r2SCAN+rVV10 run on orthorhombic SrAg2AlSe4 in I222 finished: CIE L* = 49, CIELAB a* (+ red, − green) = 3, colour coordinate b* = -11, chroma in the CIE L*a*b* colour space = 11
r2SCAN meta-GGA run on orthorhombic SrCaCuGe2Si in Fmmm finished: Si 3p electron count per atom (filled states) = 3.4, occupied Si 3p band centre relative to E_F = -2.89 eV